Within DFT-PBEsol, Cs2CaMgAg2S4 (C222) is found to have an onset of strong absorption (10 per μm) of 3.142 eV, a reflectance at 589 nm of 18.26 %, a refractive index at 589 nm of 2.492, an extinction coefficient at 589 nm of 0.000, a refractive index at 193 nm of 1.662 and an extinction coefficient at 193 nm of 1.314.

Sn2Co (I4/mcm, No. 140) (-0.75% uniaxial strain along [001]) was studied in optB88-vdW, where its calculated band gap equals 0.00 eV.

BiAlRbH (R3m, No. 160) was studied in DFT-HSE06, where its calculated band gap equals 1.27 eV.

Within PBEsol+SOC, GaCo2Ge (Fm-3m, No. 225) is found to have a density of states within about 0.2 eV of the Fermi level of 0.412 states/eV per atom, a largest spin moment on one atom of 0.614 μB and a largest orbital moment on one atom, in size of 0.026 μB.